Relaxed structures from a DFT study of the N-terminated rock-salt TaN(111) / CsCl-type NiAl(110) junction

They can include metastable forms and reference structures, such as a clean host or a free molecule. Learned potentials proposed many of the starting structures, and made any amorphous part.

The stack (39 Al, 44 N, 39 Ni and 44 Ta atoms), relaxed in r2SCAN under constraints:
166
Lattice="8.1626 0 0 0.2938 11.3244 0 0 0 32" pbc="T T F"
Ta 1.582 0.407 6.5
Ta 6.803 1.437 6.5
Ta 3.861 2.466 6.5
Ta 0.92 3.496 6.5
Ta 6.141 4.525 6.5
Ta 3.199 5.555 6.5
Ta 0.258 6.584 6.5
Ta 5.479 7.614 6.5
Ta 2.537 8.643 6.5
Ta 7.758 9.673 6.5
Ta 4.817 10.702 6.5
N 3.342 0.742 7.765
N 0.4 1.772 7.765
N 5.621 2.801 7.765
N 2.68 3.831 7.765
N 7.901 4.86 7.765
N 4.959 5.89 7.765
N 2.018 6.919 7.765
N 7.239 7.949 7.765
N 4.297 8.978 7.765
N 1.356 10.008 7.765
N 6.577 11.037 7.765
Ta 8.044 0.048 9.03
Ta 5.102 1.077 9.03
Ta 2.16 2.107 9.03
Ta 7.382 3.136 9.03
Ta 4.44 4.166 9.03
Ta 1.499 5.195 9.03
Ta 6.72 6.225 9.03
Ta 3.778 7.254 9.03
Ta 0.837 8.284 9.03
Ta 6.058 9.313 9.03
Ta 3.116 10.343 9.03
N 4.829 10.568 10.208
N 1.605 0.387 10.346
N 7.134 1.4 10.327
N 3.791 2.626 10.319
N 1.087 3.408 10.29
N 6.081 4.639 10.318
N 3.283 5.426 10.298
N 0.176 6.699 10.336
N 5.437 7.403 10.294
N 7.947 9.722 10.327
N 2.503 8.807 10.386
Ta 3.529 0.772 11.343
Ta 5.693 2.738 11.328
Ta 7.932 4.849 11.397
Ta 2.047 6.92 11.369
Ta 6.521 11.088 11.405
Ta 7.041 8.135 11.472
Ta 4.408 8.906 11.508
Ta 0.475 2.037 11.829
Ta 2.576 3.994 11.833
Ta 4.718 5.932 11.842
Ta 1.319 10.132 11.861
N 2.395 1.923 12.645
N 4.6 3.964 12.611
N 6.67 6.274 12.708
N 5.16 1.152 12.763
N 7.222 3.305 12.834
N 0.702 8.398 12.809
N 3.157 10.438 12.779
N 7.937 0.192 12.861
N 1.277 5.499 12.862
N 3.538 7.496 12.882
N 6.022 9.508 12.882
Ta 3.813 2.588 14.089
Ta 1.588 0.541 14.218
Ta 6.747 1.575 14.236
Ta 0.78 3.741 14.176
Ta 6.037 4.656 14.166
Ta 8.271 6.782 14.167
Ta 5.399 7.79 14.18
Ta 4.805 10.858 14.152
Ta 2.968 5.85 14.251
Ta 2.43 8.802 14.257
Ta 7.664 9.847 14.305
N 4.22 4.36 15.138
N 2.048 2.374 15.197
N 4.954 1.242 15.324
N 6.541 6.401 15.295
N 7.293 3.318 15.434
N 3.688 7.516 15.374
N 3.11 10.482 15.434
N 7.98 0.238 15.472
N 1.246 5.411 15.455
N 0.718 8.47 15.48
N 5.814 9.51 15.458
Al 0.162 4.348 16.887
Al 4.394 9.953 16.857
Al 4.318 1.449 17.049
Al 4.258 4.322 16.983
Al 0.373 7.415 17.039
Ni 0.282 9.979 16.954
Ni 2.225 0.104 17.074
Al 0.041 1.252 17.054
Ni 2.139 2.724 17.069
Ni 6.368 2.957 17.125
Ni 6.366 5.915 17.108
Al 4.194 7.162 17.103
Ni 6.279 8.547 17.117
Ni 2.188 5.66 17.15
Ni 0.161 2.878 18.934
Ni 4.283 2.892 18.928
Ni 0.208 5.761 18.937
Al 2.298 9.921 18.913
Al 6.495 10.045 18.923
Ni 4.146 0.009 18.957
Al 6.25 1.468 19.038
Al 2.209 4.251 19.044
Al 6.315 4.362 19.04
Ni 4.242 5.713 18.963
Ni 4.356 8.631 18.976
Ni 0.089 0.03 19.079
Al 2.16 1.457 19.072
Al 2.268 7.162 19.051
Al 6.351 7.173 19.096
Ni 0.244 8.6 19.081
Ni 2.111 0.047 21.038
Ni 6.181 0.063 21.035
Al 0.102 1.488 21.047
Al 4.186 1.483 21.028
Ni 6.26 2.906 21.047
Al 0.174 4.316 21.023
Al 4.256 4.308 21.032
Ni 2.25 5.718 21.048
Al 4.324 7.147 21.039
Ni 2.336 8.576 21.026
Ni 6.4 8.59 21.048
Al 4.403 9.983 21.044
Ni 2.167 2.891 21.082
Ni 6.337 5.732 21.081
Al 0.247 7.143 21.052
Al 0.323 9.979 21.091
Ni 0.066 0.069 23.078
Ni 4.147 0.069 23.078
Al 2.143 1.484 23.078
Al 6.225 1.484 23.078
Ni 0.139 2.9 23.078
Ni 4.221 2.9 23.078
Al 2.217 4.315 23.078
Al 6.298 4.315 23.078
Ni 0.213 5.731 23.078
Ni 4.294 5.731 23.078
Al 2.29 7.146 23.078
Al 6.372 7.146 23.078
Ni 0.286 8.562 23.078
Ni 4.368 8.562 23.078
Al 2.364 9.977 23.078
Al 6.445 9.977 23.078
Ni 2.106 0.069 25.11
Ni 6.188 0.069 25.11
Al 0.103 1.484 25.11
Al 4.184 1.484 25.11
Ni 2.18 2.9 25.11
Ni 6.261 2.9 25.11
Al 0.176 4.315 25.11
Al 4.258 4.315 25.11
Ni 2.254 5.731 25.11
Ni 6.335 5.731 25.11
Al 0.25 7.146 25.11
Al 4.331 7.146 25.11
Ni 2.327 8.562 25.11
Ni 6.408 8.562 25.11
Al 0.323 9.977 25.11
Al 4.404 9.977 25.11

The stack (40 Al, 44 N, 40 Ni and 44 Ta atoms), relaxed in r2SCAN under constraints:
168
Lattice="8.1626 0 0 0.2938 11.3244 0 0 0 32" pbc="T T F"
Ta 1.582 0.407 6.5
Ta 6.803 1.437 6.5
Ta 3.861 2.466 6.5
Ta 0.92 3.496 6.5
Ta 6.141 4.525 6.5
Ta 3.199 5.555 6.5
Ta 0.258 6.584 6.5
Ta 5.479 7.614 6.5
Ta 2.537 8.643 6.5
Ta 7.758 9.673 6.5
Ta 4.817 10.702 6.5
N 3.342 0.742 7.765
N 0.4 1.772 7.765
N 5.621 2.801 7.765
N 2.68 3.831 7.765
N 7.901 4.86 7.765
N 4.959 5.89 7.765
N 2.018 6.919 7.765
N 7.239 7.949 7.765
N 4.297 8.978 7.765
N 1.356 10.008 7.765
N 6.577 11.037 7.765
Ta 8.044 0.048 9.03
Ta 5.102 1.077 9.03
Ta 2.16 2.107 9.03
Ta 7.382 3.136 9.03
Ta 4.44 4.166 9.03
Ta 1.499 5.195 9.03
Ta 6.72 6.225 9.03
Ta 3.778 7.254 9.03
Ta 0.837 8.284 9.03
Ta 6.058 9.313 9.03
Ta 3.116 10.343 9.03
N 0.451 6.529 10.248
N 1.634 0.21 10.271
N 6.769 1.372 10.288
N 4.015 2.506 10.261
N 1.007 3.586 10.255
N 6.142 4.311 10.271
N 3.249 5.521 10.279
N 5.407 7.734 10.274
N 2.689 8.615 10.287
N 7.679 9.838 10.312
N 4.844 10.662 10.293
Ta 0.494 1.763 11.341
Ta 7.252 7.942 11.422
Ta 3.26 0.916 11.536
Ta 7.837 4.911 11.466
Ta 5.183 5.902 11.536
Ta 1.296 9.694 11.604
Ta 2.704 3.701 11.673
Ta 2.058 6.903 11.693
Ta 5.66 2.851 11.853
Ta 4.198 9.024 11.89
Ta 6.671 11.033 11.905
N 5.112 1.07 12.544
N 4.449 4.204 12.539
N 3.825 7.22 12.524
N 6.045 9.309 12.542
N 8.159 0.045 12.65
N 7.486 3.124 12.633
N 1.443 5.131 12.742
N 6.75 6.261 12.745
N 3.022 10.424 12.707
N 0.752 8.202 12.828
N 2.077 2.065 12.853
Ta 0.219 6.583 13.921
Ta 1.564 0.222 14.07
Ta 0.865 3.362 14.101
N 0.36 1.707 15.102
N 7.944 4.757 15.056
N 1.243 9.998 15.141
N 3.241 0.711 15.186
N 4.189 8.955 15.193
N 2.591 3.743 15.265
N 1.886 6.813 15.274
N 7.245 7.807 15.259
N 6.59 11.001 15.316
N 4.944 5.759 15.501
N 5.597 2.804 15.705
Ta 5.449 7.632 15.963
Ta 2.403 8.56 15.959
Ta 4.754 10.686 16.001
Ta 3.688 2.342 16.133
Ta 6.393 4.565 16.12
Ta 3.065 5.475 16.051
Ta 7.715 9.535 16.118
Ta 6.918 1.346 16.165
Ni 3.335 7.672 18.202
Al 5.455 9.166 18.338
Ni 3.363 10.491 18.341
Al 1.086 0.653 18.351
Al 5.085 0.689 18.419
Al 1.099 3.47 18.356
Ni 3.145 4.811 18.417
Al 1.177 6.282 18.369
Ni 7.303 7.596 18.367
Al 1.215 9.118 18.398
Ni 7.471 10.755 18.381
Ni 3.073 2.081 18.505
Ni 7.262 2.1 18.536
Ni 7.24 4.814 18.47
Al 5.251 6.237 18.466
Al 5.178 3.444 18.569
Al 3.081 0.596 20.445
Ni 1.138 4.877 20.439
Al 3.212 6.304 20.415
Ni 1.2 7.696 20.418
Ni 5.288 7.732 20.421
Al 3.297 9.098 20.367
Al 7.388 9.131 20.38
Ni 1.321 10.534 20.418
Ni 5.394 10.533 20.422
Al 7.175 0.634 20.494
Ni 5.149 2.016 20.503
Ni 1.095 2.056 20.453
Al 3.146 3.472 20.518
Al 7.237 3.473 20.534
Ni 5.219 4.896 20.52
Al 7.301 6.305 20.453
Al 1.044 0.62 22.481
Al 5.119 0.61 22.497
Ni 3.106 2.025 22.499
Ni 7.205 2.034 22.518
Al 1.117 3.469 22.495
Al 5.191 3.457 22.51
Ni 3.199 4.904 22.506
Ni 7.274 4.901 22.516
Al 1.19 6.301 22.473
Al 5.267 6.316 22.493
Ni 3.27 7.723 22.462
Ni 7.348 7.724 22.484
Al 1.261 9.118 22.463
Al 5.344 9.126 22.472
Ni 3.332 10.514 22.466
Ni 7.423 10.516 22.493
Al 3.08 0.631 24.517
Al 7.162 0.631 24.517
Ni 1.076 2.046 24.517
Ni 5.158 2.046 24.517
Al 3.154 3.462 24.517
Al 7.235 3.462 24.517
Ni 1.15 4.878 24.517
Ni 5.231 4.878 24.517
Al 3.227 6.293 24.517
Al 7.309 6.293 24.517
Ni 1.223 7.709 24.517
Ni 5.305 7.709 24.517
Al 3.301 9.124 24.517
Al 7.382 9.124 24.517
Ni 1.297 10.54 24.517
Ni 5.378 10.54 24.517
Al 1.04 0.631 26.55
Al 5.121 0.631 26.55
Ni 3.117 2.046 26.55
Ni 7.198 2.046 26.55
Al 1.113 3.462 26.55
Al 5.194 3.462 26.55
Ni 3.191 4.878 26.55
Ni 7.272 4.878 26.55
Al 1.187 6.293 26.55
Al 5.268 6.293 26.55
Ni 3.264 7.709 26.55
Ni 7.345 7.709 26.55
Al 1.26 9.124 26.55
Al 5.341 9.124 26.55
Ni 3.337 10.54 26.55
Ni 7.419 10.54 26.55

The stack (38 Al, 44 N, 38 Ni and 44 Ta atoms), relaxed in r2SCAN under constraints:
164
Lattice="8.1626 0 0 0.2938 11.3244 0 0 0 32" pbc="T T F"
Ta 1.582 0.407 6.5
Ta 6.803 1.437 6.5
Ta 3.861 2.466 6.5
Ta 0.92 3.496 6.5
Ta 6.141 4.525 6.5
Ta 3.199 5.555 6.5
Ta 0.258 6.584 6.5
Ta 5.479 7.614 6.5
Ta 2.537 8.643 6.5
Ta 7.758 9.673 6.5
Ta 4.817 10.702 6.5
N 3.342 0.742 7.765
N 0.4 1.772 7.765
N 5.621 2.801 7.765
N 2.68 3.831 7.765
N 7.901 4.86 7.765
N 4.959 5.89 7.765
N 2.018 6.919 7.765
N 7.239 7.949 7.765
N 4.297 8.978 7.765
N 1.356 10.008 7.765
N 6.577 11.037 7.765
Ta 8.044 0.048 9.03
Ta 5.102 1.077 9.03
Ta 2.16 2.107 9.03
Ta 7.382 3.136 9.03
Ta 4.44 4.166 9.03
Ta 1.499 5.195 9.03
Ta 6.72 6.225 9.03
Ta 3.778 7.254 9.03
Ta 0.837 8.284 9.03
Ta 6.058 9.313 9.03
Ta 3.116 10.343 9.03
N 2.699 8.608 10.126
N 5.534 7.619 10.228
N 1.517 0.485 10.302
N 6.948 1.333 10.312
N 3.767 2.6 10.326
N 0.991 3.363 10.302
N 6.035 4.662 10.344
N 3.144 5.404 10.337
N 0.357 6.492 10.278
N 7.726 9.806 10.325
N 5.04 10.572 10.321
Ta 3.407 0.674 11.294
Ta 5.634 2.781 11.362
Ta 7.322 7.966 11.377
Ta 1.468 9.906 11.377
Ta 7.856 4.77 11.457
Ta 2.112 7.029 11.483
Ta 4.779 6.083 11.554
Ta 4.309 8.857 11.571
Ta 6.654 11.231 11.838
Ta 0.27 1.874 11.862
Ta 2.42 3.813 11.864
N 2.28 1.821 12.619
N 4.339 4.259 12.745
N 6.646 6.294 12.73
N 0.407 11.131 12.663
N 4.96 1.242 12.797
N 1.388 5.41 12.818
N 0.828 8.363 12.782
N 6.076 9.322 12.775
N 3.132 10.341 12.769
N 7.104 3.357 12.897
N 3.656 7.35 13.007
Ta 1.557 0.424 14.118
Ta 3.75 2.566 14.094
Ta 0.185 6.733 14.114
Ta 4.804 10.772 14.108
Ta 6.593 1.688 14.243
Ta 5.982 4.677 14.219
Ta 5.453 7.679 14.248
Ta 7.718 9.755 14.237
Ta 0.79 3.698 14.284
Ta 3.107 5.716 14.319
Ta 2.456 8.735 14.261
N 7.933 0.259 15.173
N 1.998 2.21 15.175
N 4.853 1.149 15.399
N 7.16 3.389 15.37
N 4.265 4.252 15.355
N 1.246 5.444 15.373
N 6.669 6.357 15.383
N 0.699 8.351 15.38
N 5.868 9.428 15.385
N 3.708 7.48 15.546
N 3.158 10.411 15.47
Al 3.549 0.433 16.739
Al 4.03 8.98 16.714
Al 7.827 6.47 16.864
Al 7.833 0.385 16.997
Ni 5.708 1.754 17.046
Ni 1.703 2.108 17.036
Al 3.76 3.64 17.023
Ni 3.613 6.291 17.048
Ni 8.269 8.971 17.007
Al 7.696 3.388 17.108
Ni 1.524 4.814 17.101
Ni 6.113 10.247 17.084
Ni 3.666 1.91 18.805
Al 5.665 6.179 18.83
Al 1.76 9.057 18.815
Ni 3.922 10.381 18.818
Al 1.62 0.52 18.917
Ni 7.729 1.877 18.893
Ni 7.756 4.932 18.904
Al 1.778 6.286 18.906
Al 5.648 0.478 18.999
Al 1.618 3.379 19.034
Al 5.714 3.356 18.963
Ni 3.657 4.805 19.038
Ni 7.861 7.567 19.018
Ni 3.797 7.745 18.974
Al 5.929 8.958 18.965
Ni 7.932 10.403 19.002
Al 3.603 0.529 20.935
Ni 5.751 4.792 20.942
Ni 1.75 7.645 20.937
Ni 1.813 10.44 20.932
Al 7.687 0.534 20.982
Ni 1.587 1.93 20.991
Ni 5.676 1.946 20.991
Al 3.673 3.341 20.971
Al 7.751 3.374 20.951
Ni 1.681 4.806 20.986
Al 3.749 6.226 20.993
Al 7.831 6.197 21.001
Ni 5.822 7.595 20.961
Al 7.911 9.022 21.005
Al 3.826 9.053 20.977
Ni 5.905 10.429 21.005
Al 1.563 0.536 23.004
Al 5.645 0.536 23.004
Ni 3.641 1.952 23.004
Ni 7.722 1.952 23.004
Al 1.637 3.368 23.004
Al 5.718 3.368 23.004
Ni 3.714 4.783 23.004
Ni 7.796 4.783 23.004
Al 1.71 6.199 23.004
Al 5.792 6.199 23.004
Ni 3.788 7.614 23.004
Ni 7.869 7.614 23.004
Al 1.784 9.03 23.004
Al 5.865 9.03 23.004
Ni 3.861 10.445 23.004
Ni 7.943 10.445 23.004
Al 3.604 0.536 25.037
Al 7.685 0.536 25.037
Ni 1.6 1.952 25.037
Ni 5.682 1.952 25.037
Al 3.678 3.368 25.037
Al 7.759 3.368 25.037
Ni 1.674 4.783 25.037
Ni 5.755 4.783 25.037
Al 3.751 6.199 25.037
Al 7.832 6.199 25.037
Ni 1.747 7.614 25.037
Ni 5.828 7.614 25.037
Al 3.824 9.03 25.037
Al 7.906 9.03 25.037
Ni 1.821 10.445 25.037
Ni 5.902 10.445 25.037

The stack (37 Al, 44 N, 37 Ni and 44 Ta atoms), relaxed in r2SCAN under constraints:
162
Lattice="8.1626 0 0 0.2938 11.3244 0 0 0 32" pbc="T T F"
Ta 1.582 0.407 6.5
Ta 6.803 1.437 6.5
Ta 3.861 2.466 6.5
Ta 0.92 3.496 6.5
Ta 6.141 4.525 6.5
Ta 3.199 5.555 6.5
Ta 0.258 6.584 6.5
Ta 5.479 7.614 6.5
Ta 2.537 8.643 6.5
Ta 7.758 9.673 6.5
Ta 4.817 10.702 6.5
N 3.342 0.742 7.765
N 0.4 1.772 7.765
N 5.621 2.801 7.765
N 2.68 3.831 7.765
N 7.901 4.86 7.765
N 4.959 5.89 7.765
N 2.018 6.919 7.765
N 7.239 7.949 7.765
N 4.297 8.978 7.765
N 1.356 10.008 7.765
N 6.577 11.037 7.765
Ta 8.044 0.048 9.03
Ta 5.102 1.077 9.03
Ta 2.16 2.107 9.03
Ta 7.382 3.136 9.03
Ta 4.44 4.166 9.03
Ta 1.499 5.195 9.03
Ta 6.72 6.225 9.03
Ta 3.778 7.254 9.03
Ta 0.837 8.284 9.03
Ta 6.058 9.313 9.03
Ta 3.116 10.343 9.03
N 1.528 0.321 10.305
N 6.991 1.453 10.285
N 3.835 2.562 10.317
N 1.051 3.362 10.333
N 6.111 4.461 10.278
N 3.22 5.241 10.347
N 0.212 6.765 10.308
N 5.745 7.666 10.316
N 2.411 8.777 10.304
N 7.787 9.696 10.336
N 4.962 10.557 10.267
Ta 3.423 0.681 11.315
Ta 7.939 4.897 11.303
Ta 2.13 6.845 11.315
Ta 4.933 5.984 11.378
Ta 4.238 8.813 11.367
Ta 5.597 2.66 11.582
Ta 6.496 11.282 11.634
Ta 7.305 8.132 11.844
Ta 1.224 9.927 11.84
Ta 0.321 1.992 11.883
Ta 2.52 3.724 11.921
N 2.306 1.764 12.696
N 7.234 3.425 12.726
N 6.675 6.247 12.705
N 1.081 7.971 12.685
N 5.896 9.441 12.73
N 3.104 10.307 12.708
N 8.029 0.126 12.769
N 4.437 4.187 12.779
N 1.427 5.321 12.754
N 3.721 7.208 12.781
N 4.916 1.174 12.871
Ta 4.72 10.752 14.045
Ta 5.4 7.694 14.054
Ta 1.529 0.397 14.178
Ta 0.647 3.687 14.209
Ta 3.214 5.58 14.201
Ta 0.173 6.632 14.155
Ta 2.516 8.69 14.152
Ta 7.604 9.804 14.222
Ta 3.709 2.475 14.313
Ta 6.072 4.65 14.274
N 7.043 2.995 15.247
N 0.705 8.419 15.201
N 1.896 2.193 15.279
N 1.492 5.347 15.274
N 6.543 6.453 15.257
N 7.983 0.071 15.409
N 4.306 4.144 15.371
N 3.756 7.377 15.365
N 5.786 9.372 15.375
N 3.017 10.358 15.352
N 4.703 0.919 15.558
Ta 6.579 1.285 16.058
Al 5.195 8.061 16.744
Al 4.371 10.8 16.693
Ni 4.927 4.96 16.928
Al 1.154 2.208 16.998
Ni 7.308 3.72 16.984
Al 1.008 5.194 17.026
Ni 7.075 6.465 17.047
Ni 3.035 6.694 16.989
Al 0.907 8.182 17.006
Ni 0.861 11.028 17.07
Ni 4.93 0.823 18.738
Al 7.252 10.855 18.736
Al 6.981 2.263 18.821
Al 3.098 5.142 18.82
Ni 5.081 6.676 18.815
Ni 5.051 9.509 18.758
Al 3.026 2.327 18.944
Ni 0.985 3.696 18.895
Ni 5.044 3.68 18.939
Al 7.044 5.128 18.936
Ni 1.028 6.648 18.857
Al 7.112 8.047 18.884
Al 3.06 8.084 18.88
Al 3.021 10.872 18.938
Ni 1.031 9.455 18.996
Ni 0.894 1.004 19.082
Ni 6.983 0.924 20.895
Al 4.979 2.318 20.901
Ni 7.046 3.741 20.925
Ni 2.979 3.795 20.905
Al 0.964 5.192 20.899
Al 5.046 5.188 20.893
Ni 3.047 6.599 20.89
Ni 7.108 6.607 20.924
Al 1.021 8.007 20.938
Al 5.106 8.032 20.884
Ni 3.105 9.436 20.928
Ni 7.177 9.459 20.879
Al 5.187 10.854 20.876
Ni 2.896 0.929 20.975
Al 0.902 2.38 20.977
Al 1.091 10.846 20.978
Ni 0.84 0.939 22.948
Ni 4.922 0.939 22.948
Al 2.918 2.354 22.948
Al 6.999 2.354 22.948
Ni 0.914 3.77 22.948
Ni 4.995 3.77 22.948
Al 2.991 5.185 22.948
Al 7.073 5.185 22.948
Ni 0.987 6.601 22.948
Ni 5.069 6.601 22.948
Al 3.065 8.017 22.948
Al 7.146 8.017 22.948
Ni 1.061 9.432 22.948
Ni 5.142 9.432 22.948
Al 3.138 10.848 22.948
Al 7.219 10.848 22.948
Ni 2.881 0.939 24.981
Ni 6.962 0.939 24.981
Al 0.877 2.354 24.981
Al 4.959 2.354 24.981
Ni 2.955 3.77 24.981
Ni 7.036 3.77 24.981
Al 0.951 5.185 24.981
Al 5.032 5.185 24.981
Ni 3.028 6.601 24.981
Ni 7.109 6.601 24.981
Al 1.024 8.017 24.981
Al 5.105 8.017 24.981
Ni 3.101 9.432 24.981
Ni 7.183 9.432 24.981
Al 1.098 10.848 24.981
Al 5.179 10.848 24.981

The stack (40 Al, 44 N, 40 Ni and 44 Ta atoms), relaxed in r2SCAN under constraints:
168
Lattice="8.1626 0 0 0.2938 11.3244 0 0 0 32" pbc="T T F"
Ta 1.582 0.407 6.5
Ta 6.803 1.437 6.5
Ta 3.861 2.466 6.5
Ta 0.92 3.496 6.5
Ta 6.141 4.525 6.5
Ta 3.199 5.555 6.5
Ta 0.258 6.584 6.5
Ta 5.479 7.614 6.5
Ta 2.537 8.643 6.5
Ta 7.758 9.673 6.5
Ta 4.817 10.702 6.5
N 3.342 0.742 7.765
N 0.4 1.772 7.765
N 5.621 2.801 7.765
N 2.68 3.831 7.765
N 7.901 4.86 7.765
N 4.959 5.89 7.765
N 2.018 6.919 7.765
N 7.239 7.949 7.765
N 4.297 8.978 7.765
N 1.356 10.008 7.765
N 6.577 11.037 7.765
Ta 8.044 0.048 9.03
Ta 5.102 1.077 9.03
Ta 2.16 2.107 9.03
Ta 7.382 3.136 9.03
Ta 4.44 4.166 9.03
Ta 1.499 5.195 9.03
Ta 6.72 6.225 9.03
Ta 3.778 7.254 9.03
Ta 0.837 8.284 9.03
Ta 6.058 9.313 9.03
Ta 3.116 10.343 9.03
N 1.703 0.35 10.193
N 3.925 2.43 10.233
N 5.611 7.57 10.203
N 7.844 9.596 10.207
N 6.87 1.351 10.313
N 1.021 3.384 10.291
N 6.056 4.705 10.33
N 3.233 5.355 10.301
N 0.218 6.704 10.338
N 4.824 10.783 10.342
N 2.514 8.76 10.352
Ta 5.719 2.876 11.375
Ta 7.955 4.814 11.351
Ta 2.114 6.888 11.409
Ta 0.52 1.622 11.538
Ta 4.814 6.107 11.544
Ta 4.392 8.933 11.484
Ta 3.252 0.888 11.625
Ta 2.742 3.615 11.611
Ta 7.117 8.13 11.645
Ta 1.242 10.196 11.582
Ta 6.667 10.901 11.553
N 7.405 3.14 12.739
N 4.451 4.203 12.741
N 6.713 6.259 12.713
N 5.1 1.082 12.776
N 1.454 5.235 12.765
N 0.812 8.316 12.782
N 3.094 10.384 12.814
N 3.69 7.409 12.893
N 7.958 0.099 13
N 2.039 2.111 13.023
N 5.938 9.407 13.001
Ta 6.101 4.583 14.095
Ta 3.16 5.615 14.14
Ta 6.755 1.512 14.172
Ta 3.838 2.514 14.249
Ta 0.867 3.565 14.213
Ta 0.229 6.634 14.182
Ta 2.481 8.718 14.162
Ta 1.479 0.496 14.338
Ta 5.391 7.692 14.298
Ta 7.727 9.729 14.314
Ta 4.769 10.747 14.25
N 7.223 3.259 15.318
N 4.374 4.3 15.287
N 6.625 6.242 15.259
N 5.093 1.147 15.413
N 1.466 5.266 15.408
N 0.822 8.322 15.425
N 2.037 2.266 15.478
N 3.589 7.353 15.481
N 5.941 9.417 15.528
N 3.03 10.367 15.526
N 7.856 0.187 15.593
Al 6.422 0.262 16.916
Al 2.55 5.931 16.939
Al 2.565 8.755 16.898
Al 2.469 0.148 17.12
Al 2.472 2.995 17.132
Al 6.618 3.101 17.067
Ni 0.54 4.611 17.107
Al 6.567 5.937 17.073
Al 6.655 8.744 17.15
Ni 4.723 10.118 17.138
Ni 0.46 1.392 17.162
Ni 4.514 1.611 17.217
Ni 4.5 4.412 17.18
Ni 4.552 7.347 17.201
Ni 0.51 7.481 17.168
Ni 0.519 10.141 17.277
Ni 6.548 1.632 19.007
Al 0.449 3.052 19.043
Ni 2.511 4.512 19.025
Ni 6.612 4.488 19.013
Ni 2.55 7.328 19.009
Ni 6.62 7.306 19.047
Ni 2.632 10.069 19.05
Ni 2.449 1.599 19.075
Al 0.499 5.926 19.095
Al 4.567 5.881 19.122
Ni 6.71 10.192 19.065
Al 0.358 0.208 19.189
Al 4.431 0.213 19.151
Al 4.519 3.051 19.152
Al 0.545 8.732 19.187
Al 4.641 8.73 19.152
Al 2.388 0.215 21.138
Al 6.468 0.244 21.133
Ni 0.384 1.666 21.136
Al 2.454 3.066 21.113
Al 6.549 3.063 21.104
Ni 0.46 4.475 21.104
Al 2.529 5.895 21.112
Al 6.618 5.885 21.119
Al 2.611 8.71 21.134
Al 6.681 8.721 21.131
Ni 4.452 1.654 21.162
Ni 4.527 4.474 21.164
Ni 0.529 7.299 21.163
Ni 4.608 7.288 21.152
Ni 0.599 10.13 21.195
Ni 4.694 10.137 21.155
Al 0.35 0.227 23.168
Al 4.432 0.227 23.168
Ni 2.428 1.642 23.168
Ni 6.509 1.642 23.168
Al 0.424 3.058 23.168
Al 4.505 3.058 23.168
Ni 2.501 4.474 23.168
Ni 6.583 4.474 23.168
Al 0.497 5.889 23.168
Al 4.579 5.889 23.168
Ni 2.575 7.305 23.168
Ni 6.656 7.305 23.168
Al 0.571 8.72 23.168
Al 4.652 8.72 23.168
Ni 2.648 10.136 23.168
Ni 6.729 10.136 23.168
Al 2.391 0.227 25.201
Al 6.472 0.227 25.201
Ni 0.387 1.642 25.201
Ni 4.468 1.642 25.201
Al 2.465 3.058 25.201
Al 6.546 3.058 25.201
Ni 0.461 4.474 25.201
Ni 4.542 4.474 25.201
Al 2.538 5.889 25.201
Al 6.619 5.889 25.201
Ni 0.534 7.305 25.201
Ni 4.615 7.305 25.201
Al 2.611 8.72 25.201
Al 6.693 8.72 25.201
Ni 0.607 10.136 25.201
Ni 4.689 10.136 25.201

One of the parted halves (44 N and 44 Ta atoms), relaxed in r2SCAN with the first 33 atoms held:
88
Lattice="8.1626 0 0 0.2938 11.3244 0 0 0 32" pbc="T T F"
Ta 1.582 0.407 6.5
Ta 6.803 1.437 6.5
Ta 3.861 2.466 6.5
Ta 0.92 3.496 6.5
Ta 6.141 4.525 6.5
Ta 3.199 5.555 6.5
Ta 0.258 6.584 6.5
Ta 5.479 7.614 6.5
Ta 2.537 8.643 6.5
Ta 7.758 9.673 6.5
Ta 4.817 10.702 6.5
N 3.342 0.742 7.765
N 0.4 1.772 7.765
N 5.621 2.801 7.765
N 2.68 3.831 7.765
N 7.901 4.86 7.765
N 4.959 5.89 7.765
N 2.018 6.919 7.765
N 7.239 7.949 7.765
N 4.297 8.978 7.765
N 1.356 10.008 7.765
N 6.577 11.037 7.765
Ta 8.044 0.048 9.03
Ta 5.102 1.077 9.03
Ta 2.16 2.107 9.03
Ta 7.382 3.136 9.03
Ta 4.44 4.166 9.03
Ta 1.499 5.195 9.03
Ta 6.72 6.225 9.03
Ta 3.778 7.254 9.03
Ta 0.837 8.284 9.03
Ta 6.058 9.313 9.03
Ta 3.116 10.343 9.03
N 1.597 0.187 10.25
N 2.573 8.625 10.169
N 4.135 2.494 10.315
N 0.855 3.645 10.262
N 6.208 4.382 10.257
N 3.29 5.541 10.324
N 0.411 6.557 10.258
N 5.418 7.691 10.294
N 7.718 9.768 10.319
N 4.924 10.666 10.329
N 6.762 1.384 10.362
Ta 0.537 1.765 11.328
Ta 3.289 0.827 11.41
Ta 2.67 3.669 11.419
Ta 5.177 5.865 11.541
Ta 7.244 7.915 11.455
Ta 7.82 5.034 11.596
Ta 2.132 7.003 11.602
Ta 4.105 9.013 11.626
Ta 1.352 9.718 11.62
Ta 5.768 2.868 11.858
Ta 6.721 11.099 11.928
N 0.06 0.054 12.582
N 7.622 3.16 12.566
N 4.349 4.154 12.706
N 1.543 5.19 12.745
N 5.94 9.358 12.737
N 3.095 10.419 12.735
N 5.004 1.112 12.785
N 2.151 2.084 12.763
N 3.898 7.173 12.761
N 0.784 8.22 12.831
N 6.67 6.31 12.907
Ta 0.316 6.618 13.974
Ta 1.759 0.358 14.102
Ta 0.833 3.398 14.213
Ta 3.342 5.435 14.214
Ta 5.559 7.791 14.165
Ta 4.338 2.566 14.364
Ta 5.254 10.833 14.382
N 2.663 3.751 14.946
N 3.393 0.772 14.982
N 0.366 1.685 15.046
N 7.875 4.739 15.065
N 2.051 6.825 15.104
N 4.349 9.055 15.159
N 1.356 10.04 15.221
N 4.841 6.132 15.279
N 7.247 7.74 15.272
Ta 6.016 4.618 15.624
Ta 2.576 8.578 15.655
Ta 7.676 9.553 15.689
Ta 6.712 1.432 15.779
N 5.46 2.856 16.18
N 6.427 10.965 16.17
